DFT results

[DFT-r2SCAN] CaY2Zn2 (P4/mbm, No. 127): L* = 79, CIELAB red-green coordinate a* = 1, CIELAB b* = 5, metric chroma C*_ab = 5
[r2SCAN+rVV10] Ba2AgAuSb2 (P-6m2): L* = 77, CIELAB red-green coordinate a* = -3, CIELAB b* = 10, metric chroma C*_ab = 10
[DFT-r2SCAN] Ta2WRh (P4/mmm, No. 123): L* = 85, CIELAB red-green coordinate a* = -1, CIELAB b* = 4, metric chroma C*_ab = 4
[DFT-r2SCAN] La2Ni3Ga2 (Cmcm, No. 63): L* = 79, CIELAB red-green coordinate a* = 0.00, CIELAB b* = 2, metric chroma C*_ab = 2
[r2SCAN+rVV10] PtTe2 (R-3m): L* = 77, CIELAB red-green coordinate a* = -2, CIELAB b* = 1, metric chroma C*_ab = 2
[DFT-r2SCAN] LaCu5Zn7 (Imm2): L* = 85, CIELAB red-green coordinate a* = -1, CIELAB b* = 3, metric chroma C*_ab = 3
[DFT-r2SCAN] YGa2 (Imma, No. 74): L* = 77, CIELAB red-green coordinate a* = -1, CIELAB b* = -3, metric chroma C*_ab = 3
[DFT-r2SCAN] Ni3Si2 (Pnma, No. 62): L* = 78, CIELAB red-green coordinate a* = 0.00, CIELAB b* = 14, metric chroma C*_ab = 14
[DFT-r2SCAN] Ba3SrZn4 (P4/mmm, No. 123): L* = 82, CIELAB red-green coordinate a* = -2, CIELAB b* = -5, metric chroma C*_ab = 5
[DFT-r2SCAN] Pd3AuSn (Cmcm): L* = 80, CIELAB red-green coordinate a* = 1, CIELAB b* = 6, metric chroma C*_ab = 6
[DFT-r2SCAN] Tl3Pb4 (I4/mmm, No. 139): L* = 88, CIELAB red-green coordinate a* = -1, CIELAB b* = -1, metric chroma C*_ab = 1
[DFT-r2SCAN] La3Cu4Ga2 (C2/m, No. 12): L* = 79, CIELAB red-green coordinate a* = 2, CIELAB b* = 7, metric chroma C*_ab = 8
[DFT-r2SCAN] CaCuZn2 (Cmcm): L* = 83, CIELAB red-green coordinate a* = 3, CIELAB b* = 13, metric chroma C*_ab = 13
[DFT-r2SCAN] Y3BS2 (Fddd, No. 70): L* = 60, CIELAB red-green coordinate a* = 7, CIELAB b* = 5, metric chroma C*_ab = 8
[DFT-r2SCAN] La5In2Ge (Pbam, No. 55): L* = 79, CIELAB red-green coordinate a* = 0.00, CIELAB b* = 3, metric chroma C*_ab = 3
[r2SCAN+rVV10] NaI2 (C2/c, No. 15): L* = 66, CIELAB red-green coordinate a* = -1, CIELAB b* = 1, metric chroma C*_ab = 2
[DFT-r2SCAN] Nd3Tl (Pm-3m, No. 221): L* = 83, CIELAB red-green coordinate a* = -2, CIELAB b* = 12, metric chroma C*_ab = 13
[DFT-r2SCAN] VW2 (Fmmm): L* = 79, CIELAB red-green coordinate a* = 2, CIELAB b* = 3, metric chroma C*_ab = 3
[DFT-r2SCAN] CrAlB (Cmcm): L* = 76, CIELAB red-green coordinate a* = 1, CIELAB b* = 4, metric chroma C*_ab = 4
[DFT-r2SCAN] MgRh2Ge (Fm-3m, No. 225): L* = 74, CIELAB red-green coordinate a* = -4, CIELAB b* = 0.00, metric chroma C*_ab = 4
[DFT-r2SCAN] Sr2MgSn2 (C2/m, No. 12): L* = 77, CIELAB red-green coordinate a* = -3, CIELAB b* = 0.00, metric chroma C*_ab = 3
[DFT-r2SCAN] Fe2AlGe (Pm-3m): L* = 76, CIELAB red-green coordinate a* = 2, CIELAB b* = 7, metric chroma C*_ab = 7
[DFT-r2SCAN] Zr3NiRu2Ga3 (P-62m, No. 189): L* = 77, CIELAB red-green coordinate a* = 0.00, CIELAB b* = -2, metric chroma C*_ab = 2
[DFT-r2SCAN] Sr5Al2Sn5 (C2/m, No. 12): L* = 76, CIELAB red-green coordinate a* = 0.00, CIELAB b* = 2, metric chroma C*_ab = 2
[DFT-r2SCAN] CeAg2In (Fm-3m): L* = 73, CIELAB red-green coordinate a* = 6, CIELAB b* = 5, metric chroma C*_ab = 7
[DFT-r2SCAN] YRh2B (Cmcm): L* = 78, CIELAB red-green coordinate a* = 0.00, CIELAB b* = 4, metric chroma C*_ab = 4
[DFT-r2SCAN] MgRh2Al2 (P4/mbm, No. 127): L* = 77, CIELAB red-green coordinate a* = 0.00, CIELAB b* = 5, metric chroma C*_ab = 5
[DFT-r2SCAN] Mg5Rh2 (R-3m, No. 166): L* = 78, CIELAB red-green coordinate a* = 4, CIELAB b* = 5, metric chroma C*_ab = 6
[DFT-r2SCAN] Mg5Ag4Ge (P4/mmm, No. 123): L* = 92, CIELAB red-green coordinate a* = -3, CIELAB b* = 1, metric chroma C*_ab = 3
[DFT-r2SCAN] YZrZn3 (Cmcm): L* = 74, CIELAB red-green coordinate a* = 6, CIELAB b* = 10, metric chroma C*_ab = 12
[DFT-r2SCAN] Zr3Ta2Ga3 (P6_3/mcm, No. 193): L* = 79, CIELAB red-green coordinate a* = -1, CIELAB b* = 7, metric chroma C*_ab = 7
[DFT-r2SCAN] Pt2VAl (P4/mmm, No. 123): L* = 79, CIELAB red-green coordinate a* = -2, CIELAB b* = -1, metric chroma C*_ab = 2